DFT results

Q: What does LDA on r²SCAN+rVV10 geometries give for a free-standing (100) film of 8 cation layers cut from polar orthorhombic (Pca21) ZrO2 (polar axis c, with 2 H2O taken up on each face per 26 Å² cell) (remark: not checked against measurements)?
A: The E_form from bulk monoclinic P21/c and free molecular H2O at 0 K is -55.9 meV per cation and the total energy of the corresponding bulk phase relative to the bulk m-phase (P21/c) is 40.1 meV per cation.

Task: estimate the HSE06 on r²SCAN+rVV10 geometries result for a Pca2_1 Hf0.5Zr0.5O2 (100) slab in vacuum (6 cation layers) (polar axis along c, alternating Hf and Zr planes, 4 H2O adsorbed per 26 Å² surface cell on each side) (remark: not checked against measurements).
Answer: E_form from bulk monoclinic P21/c and free molecular H2O at 0 K -123.0 meV per cation and total energy of the corresponding bulk phase relative to the bulk m-phase (P21/c) 66.5 meV per cation

Task: estimate the PBEsol on r²SCAN+rVV10 geometries result for a freestanding (110)-oriented tetragonal HfO2 (P42/nmc) thin film with a thickness of 8 cation layers (Miller indices referred to a 3.6 × 3.6 × 5.2 Å cell, 2 H2O adsorbed per 26 Å² surface cell on each side) (remark: not checked against measurements; it may have no barrier to the lower form; only metastable).
Answer: E_form from bulk monoclinic P21/c and free molecular H2O at 0 K 67.8 meV per cation